Computed values

r²SCAN's bands fitted to HSE06's (with spin-orbit coupling) gives Cs2KAu3Sb2 (R-3m) (temperature: 600, bands: hse06, doping: 20) a HSE06+SOC band gap of the bands used (negative for band overlap) of 1.62 eV.

r²SCAN's bands fitted to HSE06's (with spin-orbit coupling) gives rhombohedral MgBi2I2 (R-3m) (temperature: 300, bands: hse06, doping: 19) a HSE06+SOC band gap of the bands used (negative for band overlap) of 0.45 eV.

r²SCAN's bands fitted to HSE06's (with spin-orbit coupling) predicts that monoclinic BiSbI2 (C2/m) (temperature: 600, bands: hse06, doping: 20) has a HSE06+SOC band gap of the bands used (negative for band overlap) of 0.69 eV.

r²SCAN's bands fitted to HSE06's (with spin-orbit coupling) gives Ba2TiSnO6 (Fm-3m) (temperature: 600, bands: hse06, doping: 21) a HSE06+SOC band gap of the bands used (negative for band overlap) of 4.48 eV.

r²SCAN's bands fitted to HSE06's (with spin-orbit coupling) gives rhombohedral Cu3Na2KAs2 (R-3m) (temperature: 600, bands: hse06, doping: 20) a HSE06+SOC band gap of the bands used (negative for band overlap) of 1.19 eV.

r²SCAN's bands fitted to HSE06's (with spin-orbit coupling) gives monoclinic BeICl (C2/c) (temperature: 300, bands: hse06, doping: 19) a HSE06+SOC band gap of the bands used (negative for band overlap) of 4.94 eV.

r²SCAN's bands fitted to HSE06's (with spin-orbit coupling) gives CsH (Cmcm) (temperature: 600, bands: hse06, doping: 20) a HSE06+SOC band gap of the bands used (negative for band overlap) of 3.47 eV.

r²SCAN's bands fitted to HSE06's (with spin-orbit coupling) predicts that tetragonal PtSr2H4 (I4/mmm) has a HSE06+SOC band gap of the bands used (negative for band overlap) of 1.24 eV.

r²SCAN's bands fitted to HSE06's (with spin-orbit coupling) predicts that rhombohedral ScAgTe2 (R-3m) (temperature: 600, bands: hse06, doping: 19) has a HSE06+SOC band gap of the bands used (negative for band overlap) of 0.73 eV.

r²SCAN's bands fitted to HSE06's (with spin-orbit coupling) gives RbCuH2 (C2/c) (temperature: 600, bands: hse06, doping: 21) a HSE06+SOC band gap of the bands used (negative for band overlap) of 2.47 eV.

r²SCAN's bands fitted to HSE06's (with spin-orbit coupling) gives cubic NbLi3S4 (P-43m) (temperature: 600, bands: hse06, doping: 21) a HSE06+SOC band gap of the bands used (negative for band overlap) of 3.76 eV.

r²SCAN's bands fitted to HSE06's (with spin-orbit coupling) predicts that K3Ag3As2 (R-3m) (temperature: 600, bands: hse06, doping: 20) has a HSE06+SOC band gap of the bands used (negative for band overlap) of 1.57 eV.

r²SCAN's bands fitted to HSE06's (with spin-orbit coupling) predicts that Chevrel-phase Mo3Li2S4 (temperature: 600, bands: hse06, doping: 21) has a HSE06+SOC band gap of the bands used (negative for band overlap) of 2.25 eV.